DFT results

crystal	system	method	remark	result
the aqueous cleavage of the Si-O bond of Si(CH3)(OH)2-OSiH3 (a cluster model of a low-k organosilicate) by water (helped by H3PO4)	3 further explicit waters, etchant at 1 mol/L, associative path	ωB97M-V/SMD//B3LYP-D4	this method missed its lab check; the change with temperature is unreliable	effective activation Gibbs energy at 80 °C (maximum rise above the lowest preceding minimum, reactants included) 104.6 kJ mol⁻¹; base-10 logarithm of the per-bond Eyring rate in s⁻¹ at 80 °C and an etchant concentration of 1 mol L⁻¹ -2.6; effective activation Gibbs energy at 160 °C (maximum rise above the lowest preceding minimum, reactants included) 119.6 kJ mol⁻¹; base-10 logarithm of the per-bond Eyring rate in s⁻¹ at 160 °C and an etchant concentration of 1 mol L⁻¹ -1.5
OH⁻ attack on PH(O)(OCH2CH3)-OCH2CH3 in aqueous solution with P–O bond cleavage	explicit solvation by 3 further H2O, 1 mol dm⁻³ etchant, by an associative mechanism	ωB97M-V/SMD//B3LYP-D4	this method missed its lab check; the change with temperature is unreliable	effective activation Gibbs energy at 80 °C (maximum rise above the lowest preceding minimum, reactants included) 77.3 kJ mol⁻¹; base-10 logarithm of the per-bond Eyring rate in s⁻¹ at 80 °C and an etchant concentration of 1 mol L⁻¹ 1.4
aqueous cleavage of the Si-O bond of Si(OH)3-OSO2OH (a cluster model of SiO2 in sulfuric acid) by acid hydrolysis with H3O⁺	explicit solvation by 3 further H2O, 1 mol dm⁻³ etchant, by an associative mechanism	ωB97M-V/SMD//B3LYP-D4	this method missed its lab check; the change with temperature is unreliable; probably too high, as the hydronium must stay beside the bond	effective activation Gibbs energy at 80 °C (maximum rise above the lowest preceding minimum, reactants included) 44.9 kJ mol⁻¹; base-10 logarithm of the per-bond Eyring rate in s⁻¹ at 80 °C and an etchant concentration of 1 mol L⁻¹ 6.2; effective activation Gibbs energy at 160 °C (maximum rise above the lowest preceding minimum, reactants included) 62.5 kJ mol⁻¹; base-10 logarithm of the per-bond Eyring rate in s⁻¹ at 160 °C and an etchant concentration of 1 mol L⁻¹ 5.4
Si–O bond-breaking reaction of H3PO4 with the zirconium silicate cluster Si(OH)3-OZr(OH)3 in water	explicit solvation by 3 further H2O, 1 mol dm⁻³ etchant, by an associative mechanism	ωB97M-V/SMD//B3LYP-D4	this method missed its lab check; the change with temperature is unreliable; the metal has fewer neighbors than in many solids, so may react far more easily than its film; the metal may hold too few waters; forms with a further bridge, which can be much lower, were left out	effective activation Gibbs energy at 80 °C (maximum rise above the lowest preceding minimum, reactants included) 69.7 kJ mol⁻¹; base-10 logarithm of the per-bond Eyring rate in s⁻¹ at 80 °C and an etchant concentration of 1 mol L⁻¹ 2.6; effective activation Gibbs energy at 160 °C (maximum rise above the lowest preceding minimum, reactants included) 71.1 kJ mol⁻¹; base-10 logarithm of the per-bond Eyring rate in s⁻¹ at 160 °C and an etchant concentration of 1 mol L⁻¹ 4.4
the aqueous cleavage of the Si-O bond of Si(CH3)3-OSi(OH)3 (a cluster model of a silylated oxide or low-k film) by H2F3⁻	3 further explicit waters, etchant at 1 mol/L, direct path with no adduct	ωB97M-V/SMD//B3LYP-D4	this method missed its lab check; the change with temperature is unreliable	effective activation Gibbs energy at 80 °C (maximum rise above the lowest preceding minimum, reactants included) 86.8 kJ mol⁻¹; base-10 logarithm of the per-bond Eyring rate in s⁻¹ at 80 °C and an etchant concentration of 1 mol L⁻¹ 0.0
the aqueous oxidation of the Si-Si bond of Si(OH)F2-SiH3 (a cluster model of silicon) by HO2⁻	3 further explicit waters, etchant at 1 mol/L, multistep oxidation	ωB97M-V/SMD//B3LYP-D4	this method missed its lab check; the change with temperature is unreliable	effective activation Gibbs energy at 80 °C (maximum rise above the lowest preceding minimum, reactants included) 35.8 kJ mol⁻¹; base-10 logarithm of the per-bond Eyring rate in s⁻¹ at 80 °C and an etchant concentration of 1 mol L⁻¹ 7.6
breaking of the Si-O bond in a cluster model of SiO2, Si(OSiH3)F2-OSiH3, on reaction with HF in the aqueous phase	explicit solvation by 6 further H2O, 1 mol dm⁻³ etchant, by an associative mechanism	ωB97M-V/SMD//B3LYP-D4	this method missed its lab check; the change with temperature is unreliable	effective activation Gibbs energy at 80 °C (maximum rise above the lowest preceding minimum, reactants included) 54.0 kJ mol⁻¹; base-10 logarithm of the per-bond Eyring rate in s⁻¹ at 80 °C and an etchant concentration of 1 mol L⁻¹ 4.9
the aqueous cleavage of the Si-N bond of Si(NHSiH3)2F-NHSiH3 (a cluster model of silicon nitride) by two HF	3 further explicit waters, etchant at 1 mol/L, its parts already together, associative path	ωB97M-V/SMD//B3LYP-D4	this method missed its lab check; the change with temperature is unreliable; ωB97M-V's Si-N barriers are far below those from measured etch rates	effective activation Gibbs energy at 80 °C (maximum rise above the lowest preceding minimum, reactants included) 54.9 kJ mol⁻¹; log₁₀(k_TST/s⁻¹) per bond (80 °C, [preassociated etchant] = 1 M) 4.8
aqueous cleavage of the Si-F bond of Si(OSiH3)2(OH)-F (a cluster model of fluorinated SiO2) by OH⁻	explicit solvation by 3 further H2O, 1 mol dm⁻³ etchant, by an associative mechanism	ωB97M-V/SMD//B3LYP-D4	this method missed its lab check; the change with temperature is unreliable	effective activation Gibbs energy at 80 °C (maximum rise above the lowest preceding minimum, reactants included) 63.4 kJ mol⁻¹; base-10 logarithm of the per-bond Eyring rate in s⁻¹ at 80 °C and an etchant concentration of 1 mol L⁻¹ 3.5
the aqueous cleavage of the Zn-O bond of Zn(OH)(H2O)2-OSn(OH)3 (a cluster model of an oxide of In, Ga, Zn or Sn, such as IGZO or ITO) by H3PO4	3 further explicit waters, etchant at 1 mol/L, a path on which the metal first binds the new group	ωB97M-V/SMD//B3LYP-D4	this method missed its lab check; the change with temperature is unreliable; the metal has fewer neighbors than in many solids, so may react far more easily than its film; the metal may hold too few waters; ωB97M-V's barriers on metals are below measured ones; forms with a further bridge, which can be much lower, were left out	effective activation Gibbs energy at 80 °C (maximum rise above the lowest preceding minimum, reactants included) 14.8 kJ mol⁻¹; base-10 logarithm of the per-bond Eyring rate in s⁻¹ at 80 °C and an etchant concentration of 1 mol L⁻¹ 10.7; effective activation Gibbs energy at 160 °C (maximum rise above the lowest preceding minimum, reactants included) 16.1 kJ mol⁻¹; base-10 logarithm of the per-bond Eyring rate in s⁻¹ at 160 °C and an etchant concentration of 1 mol L⁻¹ 11.0
the aqueous cleavage of the Si-N bond of Si(CH3)3-NHSiH3 (a cluster model of SiCN) by HF with H3O⁺	3 further explicit waters, etchant at 1 mol/L, its parts already together, direct path with no adduct	ωB97M-V/SMD//B3LYP-D4	this method missed its lab check; the change with temperature is unreliable; ωB97M-V's Si-N barriers are far below those from measured etch rates	effective activation Gibbs energy at 80 °C (maximum rise above the lowest preceding minimum, reactants included) 28.6 kJ mol⁻¹; log₁₀(k_TST/s⁻¹) per bond (80 °C, [preassociated etchant] = 1 M) 8.6
Si(SiH3)F2-SiH3 + HF + AcOH (aqueous Si–Si cleavage, Si cluster model)	explicit solvation by 3 extra waters, 1 molar etchant in preassociated form, associative channel	ωB97M-V/SMD//B3LYP-D4	this method missed its lab check; the change with temperature is unreliable; rough, as its top isn't a saddle; B3LYP-D4 and ωB97M-V disagree, so the saddle may be misplaced	effective activation Gibbs energy at 80 °C (maximum rise above the lowest preceding minimum, reactants included) 83.4 kJ mol⁻¹; log₁₀(k_TST/s⁻¹) per bond (80 °C, [preassociated etchant] = 1 M) 0.5
the aqueous cleavage of the Si-N bond of Si(CH3)3-NHSiH3 (a cluster model of SiCN) by F⁻	3 further explicit waters, etchant at 1 mol/L, direct path with no adduct	ωB97M-V/SMD//B3LYP-D4	this method missed its lab check; the change with temperature is unreliable; ωB97M-V's Si-N barriers are far below those from measured etch rates	effective activation Gibbs energy at 80 °C (maximum rise above the lowest preceding minimum, reactants included) 116.2 kJ mol⁻¹; base-10 logarithm of the per-bond Eyring rate in s⁻¹ at 80 °C and an etchant concentration of 1 mol L⁻¹ -4.3
Ge-O bond breaking by OH⁻(aq) in GeO2 modeled as a Ge(OH)2F-OGe(OH)3 cluster	explicit solvation by 3 further H2O, 1 mol dm⁻³ etchant, by an associative mechanism	ωB97M-V/SMD//B3LYP-D4	this method missed its lab check; the change with temperature is unreliable	effective activation Gibbs energy at 80 °C (maximum rise above the lowest preceding minimum, reactants included) 58.7 kJ mol⁻¹; base-10 logarithm of the per-bond Eyring rate in s⁻¹ at 80 °C and an etchant concentration of 1 mol L⁻¹ 4.2
Ga-O bond breaking by OH⁻(aq) in Ga2O3 modeled as a Ga(OH)F(H2O)-OGa(OH)2(H2O) cluster	1 M etchant, +3 explicit H2O, hydrolytic cleavage	ωB97M-V/SMD//B3LYP-D4	this method missed its lab check; the change with temperature is unreliable; the metal has fewer neighbors than in many solids, so may react far more easily than its film; the metal may hold too few waters; ωB97M-V's barriers on metals are below measured ones; forms with a further bridge, which can be much lower, were left out	effective activation Gibbs energy at 80 °C (maximum rise above the lowest preceding minimum, reactants included) 23.6 kJ mol⁻¹; base-10 logarithm of the per-bond Eyring rate in s⁻¹ at 80 °C and an etchant concentration of 1 mol L⁻¹ 9.4
the aqueous oxidation of the Si-C bond of Si(OH)3-CH2SiH3 (a cluster model of SiC or SiCO) by HO2⁻	3 further explicit waters, etchant at 1 mol/L, multistep oxidation	ωB97M-V/SMD//B3LYP-D4	this method missed its lab check; the change with temperature is unreliable; probably too high, as this functional overestimates saddles with a long O-O bond	effective activation Gibbs energy at 80 °C (maximum rise above the lowest preceding minimum, reactants included) 126.5 kJ mol⁻¹; base-10 logarithm of the per-bond Eyring rate in s⁻¹ at 80 °C and an etchant concentration of 1 mol L⁻¹ -5.8
aqueous cleavage of the Si-H bond of Si(OSiH3)(SiH3)2-H (a cluster model of silicon's native oxide) by water	in neat water with 3 additional explicit waters, associative route	ωB97M-V/SMD//B3LYP-D4	this method missed its lab check; the change with temperature is unreliable	effective activation Gibbs energy at 80 °C (maximum rise above the lowest preceding minimum, reactants included) 103.2 kJ mol⁻¹; log10 of the Eyring rate constant per bond (s⁻¹) in pure water at 80 °C -2.4; effective activation Gibbs energy at 160 °C (maximum rise above the lowest preceding minimum, reactants included) 117.3 kJ mol⁻¹; log10 of the Eyring rate constant per bond (s⁻¹) in pure water at 160 °C -1.2
breaking of the Si-O bond in a cluster model of SiO2, SiF3-OSi(OSiH3)3, on reaction with H3PO4 in the aqueous phase	explicit solvation by 3 further H2O, 1 mol dm⁻³ etchant, by an associative mechanism	ωB97M-V/SMD//B3LYP-D4	this method missed its lab check; the change with temperature is unreliable	effective activation Gibbs energy at 80 °C (maximum rise above the lowest preceding minimum, reactants included) 59.1 kJ mol⁻¹; base-10 logarithm of the per-bond Eyring rate in s⁻¹ at 80 °C and an etchant concentration of 1 mol L⁻¹ 4.1; effective activation Gibbs energy at 160 °C (maximum rise above the lowest preceding minimum, reactants included) 77.0 kJ mol⁻¹; base-10 logarithm of the per-bond Eyring rate in s⁻¹ at 160 °C and an etchant concentration of 1 mol L⁻¹ 3.7
aqueous-phase H2O2 oxidation of the Si(SiH3)2(OH)-SiH3 cluster model of Si at its Si-Si bond	extra explicit H2O: 2, etchant: 1 mol/L, reaction type: multistep oxidation	ωB97M-V/SMD//B3LYP-D4	this method missed its lab check; the change with temperature is unreliable	effective activation Gibbs energy at 80 °C (maximum rise above the lowest preceding minimum, reactants included) 119.2 kJ mol⁻¹; base-10 logarithm of the per-bond Eyring rate in s⁻¹ at 80 °C and an etchant concentration of 1 mol L⁻¹ -4.8
Si-N bond-breaking reaction of the SiON model cluster Si(OSiH3)2(NH2)-NHSiH3 by acid hydrolysis with H3O⁺ as the aqueous etchant	explicit solvation by 3 further H2O, 1 mol dm⁻³ etchant, by an associative mechanism	ωB97M-V/SMD//B3LYP-D4	this method missed its lab check; the change with temperature is unreliable; ωB97M-V's Si-N barriers are far below those from measured etch rates	effective activation Gibbs energy at 80 °C (maximum rise above the lowest preceding minimum, reactants included) 35.5 kJ mol⁻¹; base-10 logarithm of the per-bond Eyring rate in s⁻¹ at 80 °C and an etchant concentration of 1 mol L⁻¹ 7.6; effective activation Gibbs energy at 160 °C (maximum rise above the lowest preceding minimum, reactants included) 52.3 kJ mol⁻¹; base-10 logarithm of the per-bond Eyring rate in s⁻¹ at 160 °C and an etchant concentration of 1 mol L⁻¹ 6.7
aqueous-phase oxidation by H2O2 of the Si-H bond in silicon modeled as a Si(SiH3)3-H cluster	extra explicit H2O: 3, etchant: 1 mol/L, reaction type: multistep oxidation	ωB97M-V/SMD//B3LYP-D4	this method missed its lab check; the change with temperature is unreliable	effective activation Gibbs energy at 80 °C (maximum rise above the lowest preceding minimum, reactants included) 161.6 kJ mol⁻¹; base-10 logarithm of the per-bond Eyring rate in s⁻¹ at 80 °C and an etchant concentration of 1 mol L⁻¹ -11.0
breaking of the Mo-O bond in a cluster model of MoO3, MoO2(OH)-OMoO2OH, on reaction with HCl in the aqueous phase	3 additional explicit water molecules, 1 M preassociated etchant, incoming ligand binds to the metal first	ωB97M-V/SMD//B3LYP-D4	this method missed its lab check; the change with temperature is unreliable; the metal has fewer neighbors than in many solids, so may react far more easily than its film; the metal may hold too few waters; ωB97M-V's barriers on metals are below measured ones; forms with a further bridge, which can be much lower, were left out	effective activation Gibbs energy at 80 °C (maximum rise above the lowest preceding minimum, reactants included) 90.2 kJ mol⁻¹; log₁₀(k_TST/s⁻¹) per bond (80 °C, [preassociated etchant] = 1 M) -0.5
aqueous cleavage of the Si-O bond of Si(OH)-O at a bridgehead of the cage Si(OSiH2O)3SiH (a cluster model of SiO2) by HF with H3O⁺	explicit solvation by 3 extra waters, 1 molar etchant in preassociated form, associative channel	ωB97M-V/SMD//B3LYP-D4	this method missed its lab check; the change with temperature is unreliable	effective activation Gibbs energy at 80 °C (maximum rise above the lowest preceding minimum, reactants included) 82.4 kJ mol⁻¹; log₁₀(k_TST/s⁻¹) per bond (80 °C, [preassociated etchant] = 1 M) 0.7
aqueous cleavage of the Si-O bond of Si(OH)3-OCH3 (a cluster model of deposited SiO2) by OH⁻	explicit solvation by 3 further H2O, 1 mol dm⁻³ etchant, by an associative mechanism	ωB97M-V/SMD//B3LYP-D4	this method missed its lab check; the change with temperature is unreliable	effective activation Gibbs energy at 80 °C (maximum rise above the lowest preceding minimum, reactants included) 49.1 kJ mol⁻¹; base-10 logarithm of the per-bond Eyring rate in s⁻¹ at 80 °C and an etchant concentration of 1 mol L⁻¹ 5.6